Calculated properties

OsO₄ (osmium tetroxide) (space group I4̄2m); HSE06+D3 (remark: doubtful: two programs disagree under rVV10); mean distance to the nearest neighbour: 1.701 Å; shortest distance from O to its first shell of neighbours: 1.701 Å; longest distance from O to its first shell of neighbours: 1.701 Å
Eu2FeH6 (space group Fm-3m), +1% biaxial strain in the (001) plane, other dimensions held; DFT-PBEsol; mean distance to the nearest neighbour: 1.821 Å; shortest distance from Fe to its first shell of neighbours: 1.616 Å; longest distance from Fe to its first shell of neighbours: 1.617 Å
ordered Mg₀.₄Cd₀.₆S (space group R3m), (0001) biaxial strain, ε∥ = +1.5%, ε⊥ = 0; DFT-r2SCAN; mean distance to the nearest neighbour: 2.510 Å; shortest distance from Cd to its first shell of neighbours: 2.556 Å; longest distance from Cd to its first shell of neighbours: 2.567 Å
Sc2Se3 (space group R-3c), on the lattice of Sc2S3; DFT-r2SCAN; mean distance to the nearest neighbour: 2.555 Å; mean distance from the Se site to its 4 nearest neighbours: 2.596 Å
Rb₂SCl₆ (space group Fm3̄m), uniaxial ε_[111] = +1%, ε⊥ = 0; DFT-r2SCAN; mean distance to the nearest neighbour: 2.599 Å; shortest distance from Rb to its first shell of neighbours: 3.522 Å; longest distance from Rb to its first shell of neighbours: 3.548 Å
BaPtSe (space group P63/mmc), on the lattice of BaPtTe; DFT-r2SCAN; mean distance to the nearest neighbour: 2.982 Å; mean distance from the Se site to its 3 nearest neighbours: 2.694 Å
Cs₂KNaOI₂ (space group Immm), (001) biaxial strain, ε∥ = +2.4%, ε⊥ = 0; DFT-r2SCAN; mean distance to the nearest neighbour: 2.943 Å; shortest distance from O to its first shell of neighbours: 2.480 Å; longest distance from O to its first shell of neighbours: 2.480 Å
ZrRh₂ (space group Fd3̄m), with the lattice vectors of ZrCo₂; DFT-r2SCAN; mean distance to the nearest neighbour: 2.557 Å; mean distance from the Rh site to its 6 nearest neighbours: 2.418 Å
Ba₂CoGa (space group R3m), uniaxial ε_[112̄0] = +1%, ε⊥ = 0; DFT-r2SCAN; mean distance to the nearest neighbour: 2.887 Å; shortest distance from Co to its first shell of neighbours: 2.482 Å; longest distance from Co to its first shell of neighbours: 2.493 Å
Sc₃AlSi₂ (space group Immm), shear strain of +3.38% between the [100] and [010] directions; DFT-r2SCAN; mean distance to the nearest neighbour: 2.734 Å; shortest distance from Sc to its first shell of neighbours: 2.759 Å; longest distance from Sc to its first shell of neighbours: 3.217 Å
LaIn₂BiTe₄ (space group P2/m), (001) biaxial strain, ε∥ = +3.6%, ε⊥ = 0; DFT-r2SCAN; mean distance to the nearest neighbour: 3.309 Å; shortest distance from Te to its first shell of neighbours: 3.240 Å; longest distance from Te to its first shell of neighbours: 3.524 Å
B3 beryllium telluride, shear strain of +2.25% between the [110] and [001] directions; DFT-r2SCAN; mean distance to the nearest neighbour: 2.436 Å; shortest distance from Be to its first shell of neighbours: 2.436 Å; longest distance from Be to its first shell of neighbours: 2.464 Å
Sb₆GaP₄As₃ (space group R3m), with the lattice vectors of In₆GaP₄As₃; DFT-r2SCAN; mean distance to the nearest neighbour: 2.659 Å; mean distance from the Sb site to its 4 nearest neighbours: 2.732 Å
PtSe (space group P4₂/mmc), with the lattice vectors of PtS; DFT-r2SCAN; mean distance to the nearest neighbour: 2.322 Å; mean distance from the Se site to its 4 nearest neighbours: 2.322 Å
BeCdGeS3O (space group P1), +2% biaxial strain in the (010) plane, other dimensions held; DFT-r2SCAN; mean distance to the nearest neighbour: 1.968 Å; shortest distance from Be to its first shell of neighbours: 1.581 Å; longest distance from Be to its first shell of neighbours: 1.581 Å
ZrAu₂ (space group I4/mmm), with the lattice vectors of NbAu₂; DFT-r2SCAN; mean distance to the nearest neighbour: 2.907 Å; mean distance from the Zr site to its 12 nearest neighbours: 2.908 Å